DFT results

formula	theory	remark	Schottky barrier to the conduction band [eV]
GeTe(11-20) [R3m] covered by TiAl(001) [P4/mmm]	r2SCAN+rVV10 with HSE06 band edges	this method failed a lab check: a barrier's change between two metals on one substrate	0.52